- ordered Bi$_2$S$_{1.5}$Te$_{1.5}$ in P$\bar{1}$, Bi$_{Te}$[0] defect (6-fold site), 30-atom cell, from the pure elements: SevenNet-0+D3(BJ) (machine-learned potential) defect formation energy 0.83 eV
- InB$_5$Al$_2$N$_8$ in I$\bar{4}$m2, Al$_{B}$[0] defect (4-fold site), 32-atom cell, from the pure elements: PBEsol+D3(BJ) (remark: doubtful: it includes the strain energy of another functional's geometry) defect formation energy -1.43 eV
- Hf$_2$Zr$_2$CN$_3$ in R$\bar{3}$m, V$_{Zr}$[0] defect, 32-atom cell, from the pure elements: PET-OMat-S (machine-learned potential) defect formation energy 2.93 eV
- YSc$_3$In$_2$N$_6$ in Pmm2, Sc$_{In}$[0] defect (site 2 of 2), 24-atom cell, from the pure elements: DFT-PBE (remark: doubtful: it includes the strain energy of another functional's geometry) defect formation energy -4.86 eV
- Sc3In2N5 in C2/m, neutral O interstitial, 30-atom cell, from the pure elements: DFT-r2SCAN (remark: doubtful: it includes the strain energy of another functional's geometry) defect formation energy 1.00 eV
- V$_5$Si$_3$ in P6$_3$/mcm, v$_{Si}$[0] defect, 32-atom cell, V-rich: DFT-PBE defect formation energy 2.11 eV
- ordered GaSe$_{0.75}$S$_{0.25}$ in P3m1, Ga$_{i}$[0] defect, 32-atom cell, from the pure elements: PBE+D3(BJ) (remark: doubtful) defect formation energy 1.46 eV
- M'-type YTaO$_4$, V$_{Ta}$[0] defect, 24-atom cell, from the pure elements: SevenNet-0 (machine-learned potential) defect formation energy 17.14 eV
- Cd$_3$CoS$_4$ in Amm2, V$_{Co}$[0] defect, 32-atom cell, from the pure elements: MACE-MPA-0 (machine-learned potential) defect formation energy 1.13 eV
- InAlPAs in R3m, neutral As interstitial, 32-atom cell, from the pure elements: DFT (LDA) (remark: doubtful: it includes the strain energy of another functional's geometry) defect formation energy 2.73 eV
- rock-salt HfC in Fm-3m, neutral Hf vacancy, 32-atom cell, C-rich: DFT-PBEsol defect formation energy 7.46 eV
- Re$_7$B$_3$ in P6$_3$mc, Re$_{i}$[0] defect, 40-atom cell, B-rich: DFT-r2SCAN (remark: doubtful: it includes the strain energy of another functional's geometry) defect formation energy 8.49 eV
- WRuSi in P31m, W$_{Si}$[0] defect (3-fold site), 27-atom cell, from the pure elements: rev-vdW-DF2 (remark: doubtful: it includes the strain energy of another functional's geometry) defect formation energy 2.20 eV
- InGaPAs in R3m, neutral Ga vacancy, 28-atom cell, from the pure elements: DFT-PBEsol defect formation energy 2.32 eV
- In2AlP2As in Imm2, neutral As vacancy, 30-atom cell, from the pure elements: DFT-r2SCAN defect formation energy 3.86 eV
- Ga$_6$N$_3$P$_2$As in P1, V$_{Ga}$[0] defect (site 1 of 6), 24-atom cell, from the pure elements: PBEsol+D3(BJ) (remark: doubtful: it includes the strain energy of another functional's geometry) defect formation energy 1.64 eV